We ran r2SCAN+U on NiAgP₄O₁₂ (C2/c, #15) and found that its NN P–O separation is 1.47 Å, its NN Ni–O separation is 2.00 Å and its NN Ag–O separation is 2.12 Å.

When Mn5B3 (I4/mcm) is calculated with r²SCAN, the imaginary part of the interband dielectric function at 0.5 eV is 68, the imaginary part of the interband dielectric function at 0.75 eV is 48, the imaginary part of the interband dielectric function at 1 eV is 44, the imaginary part of the interband dielectric function at 1.25 eV is 39, the imaginary part of the interband dielectric function at 1.5 eV is 32 and the imaginary part of the interband dielectric function at 2 eV is 27.

We ran r²SCAN on Ni3As (Cmcm) and found that its imaginary part of the interband dielectric function at 3 eV is 11 and its imaginary part of the interband dielectric function at 5 eV is 5.6.

When GaCu₂Hf₂ (P4/mbm, #127) is calculated with r²SCAN, the volume-normalized absorption cross section of a small nanosphere in water (400–700 nm) is 17 μm²/μm³ and the volume-normalized absorption cross section of a small nanosphere in water (700–1350 nm) is 5.0 μm²/μm³.

We ran r²SCAN on Y2O(CN2)2 (C2/c) and found that its energy offset between the first and second valence bands is 0.00 eV.

We ran r2SCAN+rVV10 on CeLi₅Te₄ (Immm, #71) and found that its volume is 27 Å³/atom.

We ran r2SCAN+rVV10 on C₆H₁₈Cl₂O₆P₂Pd (Cc, #9) and found that its P 3p orbital occupancy per atom is 1.6, its phosphorus 3p band centre (filled states only, valence band top at zero) is -5.36 eV, its O 2p orbital occupancy per atom is 4.5, its oxygen 2p band centre (filled states only, valence band top at zero) is -4.03 eV, its Cl 3p orbital occupancy per atom is 5.6 and its chlorine 3p band centre (filled states only, valence band top at zero) is -0.86 eV.

When Sc₄CBr₄Cl (C2/m, #12) is calculated with r2SCAN+rVV10, the Sc 3d orbital occupancy per atom is 1.8, the centroid of the occupied Sc 3d PDOS (E_F = 0) is -2.87 eV, the C 2p orbital occupancy per atom is 3.5, the centroid of the occupied C 2p PDOS (E_F = 0) is -3.03 eV, the Br 4p orbital occupancy per atom is 5.3 and the centroid of the occupied Br 4p PDOS (E_F = 0) is -5.62 eV.

When WTi₂CaO₈ (C2/m, #12) is calculated with r²SCAN, the Ti 3d orbital occupancy per atom is 2.0, the titanium 3d band centre (filled states only, valence band top at zero) is -3.36 eV, the W 5d orbital occupancy per atom is 3.0, the tungsten 5d band centre (filled states only, valence band top at zero) is -4.66 eV, the O 2p orbital occupancy per atom is 4.9 and the oxygen 2p band centre (filled states only, valence band top at zero) is -2.68 eV.

When Ru5CuAl6 (Immm) is calculated with r²SCAN, the elastic constant C44 is 131 GPa, the elastic constant C55 is 114 GPa and the elastic constant C66 is 116 GPa.

We ran r²SCAN on Y2NiP (Amm2) and found that its net magnetic moment μ is 0.0 μB/atom.

When Y₃Ca₂Si₃O₁₃ (P6₃/m, #176) is calculated with r²SCAN, the ab-plane hole mass is 10 m_0 and the c-axis hole effective mass is 3.9 m_0.

When Pt6GaSi (I-42m) is calculated with r²SCAN, the formation enthalpy is -0.5 eV atom⁻¹.

We ran r²SCAN on AlTi₄C₂S (P6̄m2, #187) and found that its bulk elastic modulus is 162 GPa.

When TbWB4 (Pbam) is calculated with r²SCAN, the elastic constant C11 is 510 GPa, the elastic constant C12 is 84.9 GPa, the elastic constant C13 is 106 GPa, the elastic constant C22 is 506 GPa, the elastic constant C23 is 115 GPa and the elastic constant C33 is 447 GPa.

When Sc₄AsTe₃ (I4/mmm, #139) is calculated with r²SCAN, the wavelength of the dip in R(λ) is 670 nm and the reflectance at the dip is 18 %.